Simulation summary

DFT-PBEsol predicts that Ru replacing Pd (Ru$_{Pd}$) in pyrite-type palladium pernitride (space group Pa-3) (1 of 16 replaced) (remark: doubtful) has a substitution energy of -0.01 eV.
r2SCAN+SOC gives the TiMo$_{2}$ (1 1 0) surface (space group I4/mmm) (8.8 Å thick film) a work function of 4.53 eV.
DFT (LDA) predicts that the BaCu$_{2}$Sb$_{2}$ (1 0 0) surface (space group P4/nmm) (6.9 Å thick film) (remark: doubtful: it includes the strain energy of another functional's geometry) has a surface energy of 0.79 J/m².
OFR2 predicts that VWCr$_{2}$ (space group Fm-3m) has a density of states within about 0.4 eV of the Fermi level of 0.602 states/eV per atom.
rev-vdW-DF2 gives Nb replacing Ta (Nb$_{Ta}$) (site 1 of 4) in Ta$_{15}$W (space group Pm-3m) (1 of 30 replaced) (remark: doubtful: it includes the strain energy of another functional's geometry) a substitution energy of 0.02 eV.
DFT (LDA) gives Pt$_{2}$Au$_{2}$Cu$_{3}$ (space group P-1) a density of states within about 0.2 eV of the Fermi level of 0.401 states/eV per atom.
DFT-HSE06 predicts that neutral Ti on the Mn site (Ti$_{Mn}$) in TiMnO$_{4}$ (space group P2$_{1}$/c) (periodic cell with 36 atoms) has a calculated widest gap near the Fermi level of 2.162 eV, a calculated gap between filled and empty levels of 2.162 eV, a net spin moment of the cell of 3 μB and a largest spin moment on one atom of 2.703 μB.
SevenNet-l3i5 (machine-learned potential) gives Mn3BeSe4 (space group P-43m) (remark: not the ground state) a transverse speed of sound in a polycrystal of 1.856 km/s and an elastic Debye temperature of 217.0 K.
DFT-HSE06 predicts that the MnSe$_{2}$O$_{5}$ (0 0 1) surface (space group C2/c) (5.1 Å thick film) has a surface energy of 0.16 J/m².
rev-vdW-DF2 gives Ca$_{2}$Pd$_{2}$Ge (space group C2/c) (remark: doubtful: it includes the strain energy of another functional's geometry) an energy of formation of -0.76 eV per atom.
DFT-r2SCAN predicts that Al substituting for Hg in Ag2HgI4 (space group P-42m) (1 in 4) has a substitution energy of -0.28 eV.
HISS predicts that Sn replacing Pb (Sn$_{Pb}$) in Yb$_{2}$Au$_{2}$Pb (space group P4/mbm) (1 of 6 replaced) has a density of states within about 0.4 eV of the Fermi level of 0.355 states/eV per atom.
r2SCAN-L predicts that Hf$_{3}$Pt$_{2}$NiAl$_{3}$ (space group P31m) has a density of states within about 0.4 eV of the Fermi level of 0.356 states/eV per atom.
DFT-r2SCAN gives Cl replacing O (Cl$_{O}$) in TiVO$_{3}$ (space group R-3) (1 of 24 replaced) a lattice constant a of 5.093 Å, a lattice constant c of 14.16 Å, a mean distance from the doped site to its 4 nearest neighbours of 2.324 Å and a change in volume per atom of 2.882 %.
DFT-PBEsol predicts that Ir$_{4}$CuPd$_{3}$ (space group C222) has a bulk modulus of 292 GPa.
OFR2 predicts that Ga substituting for Sn in YRh2Sn (space group I4/mmm) (1 in 8) (remark: doubtful: it includes the strain energy of another functional's geometry) has a substitution energy of 0.10 eV.
MACE-MPA-0 (machine-learned potential) predicts that Nb replacing Ti (Nb$_{Ti}$) in TiVAl$_{2}$ (space group P4/mmm) (1 of 9 replaced) has a substitution energy of 0.04 eV.
PET-OMat-S (machine-learned potential) predicts that the (11-20) surface of Na2Li2CaBi2 (space group R-3m) (12.3 Å film) has a surface energy of 0.41 J/m².
MACE-MPA-0 (machine-learned potential) predicts that the CsUAgSe$_{3}$ (1 1 0) surface (space group Cmcm) (12.1 Å thick film) has a surface energy of 0.40 J/m².
DFT-HSE06 gives InAlPAs (space group P222$_{1}$) a density of 4.266 g/cm³, a mean distance to the nearest neighbour of 2.454 Å, a lattice constant a of 5.775 Å, a lattice constant b of 5.786 Å, a lattice constant c of 5.771 Å and a mean distance from Al to its 4 nearest neighbours of 2.432 Å.
DFT-PBEsol predicts that the (10-10) surface of In2AlAs3 (space group P63mc) (7.3 Å film) has a surface energy of 0.51 J/m².
DFT-r2SCAN predicts that N replacing O (N$_{O}$) (site 3 of 3) in NaCr$_{3}$O$_{8}$ (space group C2/m) (1 of 24 replaced) has a lattice constant a of 8.480 Å, a lattice constant b of 5.450 Å, a lattice constant c of 6.801 Å, a mean distance from the doped site to its nearest neighbour of 1.729 Å and a change in volume per atom of 0.288 %.
DFT-r2SCAN predicts that neutral Ru on the La site (Ru$_{La}$) in La$_{2}$RuPd (space group Fm-3m) (periodic cell with 32 atoms) has a mean outward shift of the defect site's first shell of neighbours of -0.409 Å and a largest shift of a host atom of 0.601 Å.
DFT (LDA) gives Zr replacing Ti (Zr$_{Ti}$) in SrTiIr (space group P4/nmm) (1 of 8 replaced) (remark: doubtful: it includes the strain energy of another functional's geometry) a substitution energy of 0.05 eV.